Simulation summary

Calculations on C12H14N2NiO8 (P-1, #2) with r2SCAN+rVV10 yield an average Bader volume of N of 12.6 Å^3, an average Bader volume of H of 3.4 Å^3, an average Bader volume of Ni of 8.9 Å^3, an average Bader volume of C of 9.1 Å^3 and an average Bader volume of O of 16.7 Å^3.

With r2SCAN+U, we obtain for CrF6Li2 (P2_1/c, #14) an average Bader volume of Li of 2.9 Å^3, an average Bader volume of Cr of 6.3 Å^3 and an average Bader volume of F of 13.3 Å^3.

Calculations on HfZr2NbZn8 (R3m) with r²SCAN yield an average Bader volume of Hf of 15.9 Å^3, an average Bader volume of Zr of 16.6 Å^3, an average Bader volume of Nb of 18.4 Å^3 and an average Bader volume of Zn of 15.5 Å^3.

With r²SCAN, we obtain for NiS2Sr (P4/nmm, #129) an average Bader volume of Sr of 18.6 Å^3, an average Bader volume of Ni of 11.2 Å^3 and an average Bader volume of S of 25.7 Å^3.

With r²SCAN, we obtain for AlGeV (P3_212, #153) an average Bader volume of V of 12.5 Å^3, an average Bader volume of Al of 10.7 Å^3 and an average Bader volume of Ge of 20.5 Å^3.

With r2SCAN+rVV10, we obtain for C6H18I6N2Pb (P2_1/c, #14) an average Bader volume of N of 13.2 Å^3, an average Bader volume of H of 5.6 Å^3, an average Bader volume of Pb of 26.6 Å^3, an average Bader volume of C of 8.8 Å^3 and an average Bader volume of I of 51.5 Å^3.

With r2SCAN+rVV10, we obtain for I6K3LiTl2 (C2/m, #12) an average Bader volume of K of 22.8 Å^3, an average Bader volume of Li of 4.9 Å^3, an average Bader volume of Tl of 33.4 Å^3 and an average Bader volume of I of 56.7 Å^3.

Calculations on Ag5Al2Zn (Pbam, #55) with r²SCAN yield an average Bader volume of Ag of 18.9 Å^3, an average Bader volume of Zn of 12.9 Å^3 and an average Bader volume of Al of 11.1 Å^3.

Calculations on C14H12CaN2O10 (P-1, #2) with r2SCAN+rVV10 yield an average Bader volume of Ca of 11.5 Å^3, an average Bader volume of C of 10.0 Å^3, an average Bader volume of O of 16.8 Å^3, an average Bader volume of N of 7.2 Å^3 and an average Bader volume of H of 5.0 Å^3.

Calculations on F10NaSb3 (P6_3, #173) with r²SCAN yield an average Bader volume of Na of 8.5 Å^3, an average Bader volume of Sb of 19.2 Å^3 and an average Bader volume of F of 15.3 Å^3.

With r²SCAN, we obtain for Ca5Pt (Pnma, #62) an average Bader volume of Ca of 26.7 Å^3 and an average Bader volume of Pt of 65.4 Å^3.

Calculations on NbNiRh (Amm2, #38) with r²SCAN yield an average Bader volume of Nb of 12.8 Å^3, an average Bader volume of Ni of 12.6 Å^3 and an average Bader volume of Rh of 16.7 Å^3.

Calculations on MgZn2Br6·6H2O (Immm, #71) with r2SCAN+rVV10 yield an average Bader volume of Mg of 4.6 Å^3, an average Bader volume of Zn of 13.8 Å^3, an average Bader volume of O of 18.6 Å^3, an average Bader volume of H of 2.4 Å^3 and an average Bader volume of Br of 39.1 Å^3.

With r2SCAN+rVV10, we obtain for BaNb3Te3 (P2_1/m, #11) an average Bader volume of Ba of 27.7 Å^3, an average Bader volume of Nb of 16.8 Å^3 and an average Bader volume of Te of 38.3 Å^3.

Calculations on Ta4CN (C2/m) with r²SCAN yield an average Bader volume of Ta of 15.1 Å^3, an average Bader volume of C of 10.9 Å^3 and an average Bader volume of N of 10.1 Å^3.

Calculations on CuGe2O7Ra2 (P-42_1m, #113) with r2SCAN+U yield an average Bader volume of Ra of 29.0 Å^3, an average Bader volume of Cu of 12.5 Å^3, an average Bader volume of Ge of 8.4 Å^3 and an average Bader volume of O of 16.6 Å^3.

Calculations on ErPN2 (P21/m) with r²SCAN yield an average Bader volume of Er of 13.6 Å^3, an average Bader volume of P of 8.9 Å^3 and an average Bader volume of N of 17.0 Å^3.

Calculations on AuHoSn (P6_3mc, #186) with r²SCAN yield an average Bader volume of Ho of 17.1 Å^3, an average Bader volume of Au of 27.3 Å^3 and an average Bader volume of Sn of 25.2 Å^3.

With r²SCAN, we obtain for Au7Bi2 (R-3m, #166) an average Bader volume of Au of 20.1 Å^3 and an average Bader volume of Bi of 25.1 Å^3.

Calculations on cubic H3Sc with r²SCAN yield an average Bader volume of Sc of 9.3 Å^3 and an average Bader volume of H of 5.8 Å^3.

With r²SCAN, we obtain for F2HgK (Pm, #6) an average Bader volume of K of 19.5 Å^3, an average Bader volume of Hg of 28.2 Å^3 and an average Bader volume of F of 17.2 Å^3.

Calculations on scheelite-type EuMoO4 with r²SCAN yield an average Bader volume of Eu of 16.5 Å^3, an average Bader volume of Mo of 10.2 Å^3 and an average Bader volume of O of 14.1 Å^3.

With r2SCAN+U, we obtain for FLi2O2V (C2/m, #12) an average Bader volume of Li of 2.9 Å^3, an average Bader volume of V of 7.6 Å^3, an average Bader volume of O of 12.4 Å^3 and an average Bader volume of F of 13.9 Å^3.

Calculations on Gd3O16V4Y (C222, #21) with r²SCAN yield an average Bader volume of Gd of 13.9 Å^3, an average Bader volume of Y of 12.1 Å^3, an average Bader volume of V of 7.4 Å^3 and an average Bader volume of O of 15.2 Å^3.